- pristine (111) facet of Cu, ordered monolayer of the alkyne C14H26 (R-C≡CH → RCC* + ½ H2, R = dodecyl), 4.55 molecules/nm², 1 per cell: rev-vdW-DF2 (remark: this kind of calculation missed its lab check; such tilts were far too large) chain tilt with respect to the substrate normal 40 °